{"formula": "Ag8Al", "sg": "I4/mmm", "case": "(100) slab, film 8.5 angstroms in thickness", "xc": "HSE06 hybrid DFT", "work function Φ [eV]": 4.15}
{"formula": "TiIrCoGe", "sg": "I-4m2", "case": "(100) slab, film 9.6 angstroms in thickness", "xc": "vdW-DF-cx", "work function Φ [eV]": 3.89}
{"formula": "Sc2Hf2Zr", "sg": "R-3m", "case": "(0001) slab, film 13.0 angstroms in thickness", "xc": "optB88-vdW", "work function Φ [eV]": 4.64}
{"formula": "NbWSi2C4", "sg": "P3m1", "case": "(11-20) surface, 7.8 Å film", "xc": "vdW-DF2", "work function Φ [eV]": 4.63}
{"formula": "SrPd2Ga", "sg": "P6_3/mmc", "case": "(10-10) slab, film 7.5 angstroms in thickness", "xc": "DFT (PBEsol)", "work function Φ [eV]": 3.36}
{"formula": "TmVO4", "sg": "I4_1/amd", "case": "(110) slab, film 5.0 angstroms in thickness", "xc": "DFT (PBEsol)", "work function Φ [eV]": 6.95}
{"formula": "VSn2Se6", "sg": "P-31m", "case": "sheet, 2 layers", "xc": "r²SCAN+D3(BJ)", "work function Φ [eV]": 5.85}
{"formula": "Rh2PdSi2", "sg": "P4/mbm", "case": "(100) slab, film 13.8 angstroms in thickness", "xc": "r2SCAN meta-GGA", "work function Φ [eV]": 4.78}